DFT results

CaPt3S4 (space group Pm-3n) by r2SCAN meta-GGA → net magnetic moment 0.00 μB/atom
GaPt (space group P63/mmc) by r2SCAN meta-GGA → net magnetic moment 0.00 μB/atom
Ge12Ti5V (space group F222) by r2SCAN meta-GGA → net magnetic moment 0.00 μB/atom
ordered Cd0.125Zn0.875Se (space group F-43m) by r2SCAN meta-GGA → net magnetic moment 0.00 μB/atom
Pt5TiZn2 (space group P4/mmm) by r2SCAN meta-GGA → net magnetic moment 0.00 μB/atom
YMgAlB6 (space group Pmma) by r2SCAN meta-GGA → net magnetic moment 0.00 μB/atom
AlAs7 (space group P212121) by r2SCAN+rVV10 → net magnetic moment 0.00 μB/atom
Bi3Hf3Ni3Sb (space group R3c) by r2SCAN+rVV10 → net magnetic moment 0.00 μB/atom
TlAgZn2O4 (space group I-42m) by r2SCAN meta-GGA → net magnetic moment 0.00 μB/atom
F8H2Mn5 (space group C2/m) by r2SCAN+U → net magnetic moment 0.00 μB/atom
BaK2S2 (space group P-3m1) by HSE06 hybrid DFT → net magnetic moment 0.00 μB/atom
Ca2ReC2 (space group Pnma) by DFT (PBEsol) → net magnetic moment 0.00 μB/atom
LaP3S12SiSn3 (space group P1) by r2SCAN meta-GGA → net magnetic moment 0.00 μB/atom
ISbZn2 (space group I-42d) by r2SCAN meta-GGA → net magnetic moment 0.00 μB/atom
Ga2GeNi3 (space group P6/mmm) by r2SCAN meta-GGA → net magnetic moment 0.00 μB/atom
CO3Po (space group R3m) by rev-vdW-DF2 → net magnetic moment 0.00 μB/atom